Computed values

| Compound | Space group | Method | Result |
|---|---|---|---|
| BaBr8In2Th | Pmmm | r²SCAN+rVV10 | number of electrons in occupied 5f states per Th atom 0.6; DOS-weighted average of E − E$_{VBM}$ over occupied Th 5f states -2.42 eV; number of electrons in occupied 4p states per Br atom 5.4; DOS-weighted average of E − E$_{VBM}$ over occupied Br 4p states -2.74 eV |
| Ca$_{2}$YbCu$_{2}$O$_{4}$Cl$_{2}$ | I4/mmm | r²SCAN+U | number of electrons in occupied 2p states per O atom 5.1; O 2p-band center vs. E$_{F}$ (occupied states) -4.29 eV; number of electrons in occupied 3p states per Cl atom 5.7; Cl 3p-band center vs. E$_{F}$ (occupied states) -4.80 eV |